Calculations on N adsorbed on Al-terminated Al3Ta(110) (N adlayer at 4.3 at./nm² (3 at./cell), energetically preferred site of the most weakly held atom, rest of the layer still on the surface) with rev-vdW-DF2 yield a vibrational frequency of N in the fixed host (lowest of three modes) of 403 cm⁻¹, a vibrational frequency of N in the fixed host (middle of three modes) of 512 cm⁻¹ and a vibrational frequency of N in the fixed host (highest of three modes) of 597 cm⁻¹.
Calculations on subsurface interstitial N under the Si-terminated C49-TiSi2(021) surface (axes a < c < b, the most weakly bound atom of an adsorbed layer of 9.8 N atoms/nm² (8 per cell), with the others left on the surface, most stable site 2.37 to 4.73 Å deep) with rev-vdW-DF2 (remark: the real surface would probably be partly covered by its own adatoms; the layer reconstructs the surface, and other reconstructions may be lower) yield a vibrational frequency of N in the fixed host (lowest of three modes) of 394 cm⁻¹, a vibrational frequency of N in the fixed host (middle of three modes) of 538 cm⁻¹ and a vibrational frequency of N in the fixed host (highest of three modes) of 687 cm⁻¹.
Calculations on the transition state of N penetration into the ferromagnetic Ni(111) surface (N areal density 2.1 nm⁻², path endpoints: lowest-energy subsurface sites ≤ 2.15 Å and 2.15–4.3 Å deep) with rev-vdW-DF2 yield a vibrational frequency of N in the fixed host (lower of two modes across the path) of 778 cm⁻¹ and a vibrational frequency of N in the fixed host (higher of two modes across the path) of 785 cm⁻¹.
Calculations on N incorporated interstitially just under the mixed Al–Rh termination of RhAl(110) (1.3 nitrogen atoms per nm², in the most stable of the sites lying up to 2.15 Å under the surface) with rev-vdW-DF2 yield a vibrational frequency of N in the fixed host (lowest of three modes) of 396 cm⁻¹, a vibrational frequency of N in the fixed host (middle of three modes) of 461 cm⁻¹ and a vibrational frequency of N in the fixed host (highest of three modes) of 663 cm⁻¹.